crystal & case & method & remark & Rh 3d5/2 BE (vs. EF, one-point calibration to experiment) [eV] & Rh 3d5/2 core-level shift with respect to the substrate line [eV] \\
\hline
pristine Rh(111) & surface Rh atom (bonded to 9 Rh, and to N and Ta of the adsorbate; 0.3 Å above the adsorbate-free surface's top heavy atom) beside intact adsorbed Ta(NMe2)5, at a coverage of 1.01/nm² & PBEsol ΔSCF on r2SCAN+rVV10 geometries & its lab check passed, but had no case like this; at best metastable, as a reacted form is lower & 307.19 & -0.02 \\